Simulation summary

## CInMoTi (space group P63mc)
PET-OMat-S (machine-learned potential) results
GH: 84.44 GPa
E_VRH: 210.6 GPa
second-order elastic constant C11: 241.3 GPa
second-order elastic constant C12: 71.56 GPa
second-order elastic constant C13: 95.74 GPa
second-order elastic constant C33: 242.8 GPa

## Ir4N (space group Pm-3m)
DFT-PBEsol results
min. optical phonon freq. at Γ (imag. as negative): -366.6 cm-1

## RhTa (space group P4/mmm)
DFT (LDA) results
electronic density of states near the Fermi level (within about 0.2 eV): 0.721 states/eV per atom
average vF: 6.468 10⁵ m/s

## HfSi (space group P63/mmc)
r2SCAN-L results
remark: doubtful: it includes the strain energy of another functional's geometry
ΔHf: -0.18 eV per atom
lab value: HfSi (Pnma): formation enthalpy -0.737 eV/atom (298 K, listed as formation energy)